Simulation summary

At the hybrid DFT (HSE06) level, GST225 in Cm, #8 (under uniaxial strain of +3% in the [001] direction, other dimensions fixed) (remark: doubtful: the gap is so narrow that the bands may be crossed or inverted) shows a calculated energy band gap of 0.07 eV. Experimentally, Ge2Sb2Te5 (hexagonal) has an optical gap of 0.5 eV (degenerate p-type, Burstein-Moss shifted).
At the optB88-vdW level, B2NP in Amm2, #38 (2 GPa) shows a calculated energy band gap of 1.00 eV.